{"formula": "MgF2(100) grown on La2Hf2O7(110)", "xc": "r²SCAN+rVV10 with HSE06 band edges", "valence band offset Ev(MgF2) − Ev(La2Hf2O7) [eV]": -3.80, "conduction band offset Ec(MgF2) − Ec(La2Hf2O7) [eV]": -0.07}
{"formula": "RhSn on 6H-SiC(000-1)", "xc": "r²SCAN with HSE06 band edges", "remark": "this method failed its lab check", "electron Schottky barrier [eV]": 1.28, "hole Schottky barrier [eV]": 1.63}
{"formula": "InAs/Al0.125Ga0.875Sb on GaSb(001)", "xc": "HSE06 with spin–orbit coupling", "conduction band offset Ec(Al0.125Ga0.875Sb) − Ec(InAs) [eV]": 0.971, "valence band offset Ev(InAs) − Ev(Al0.125Ga0.875Sb) [eV]": -0.517, "calculated Eg(InAs) [eV]": 0.263, "calculated Eg(Al0.125Ga0.875Sb) [eV]": 0.716}
{"formula": "β-Al1.5Ga0.5O3/β-Al0.5Ga1.5O3 on β-AlGaO3(001)", "xc": "a dielectric-dependent hybrid with spin–orbit coupling", "remark": "this method failed a lab check: barrier for holes", "valence band offset Ev(β-Al1.5Ga0.5O3) − Ev(β-Al0.5Ga1.5O3) [eV]": -0.260}